PBE+U run on hexagonal KMnZn3F9 in #188 finished: largest single-site spin moment (m_max) = 4.680 Bohr magnetons
SevenNet-l3i5 (machine-learned potential) run on hexagonal PdNiGe in #194 finished: bulk elastic modulus = 158 GPa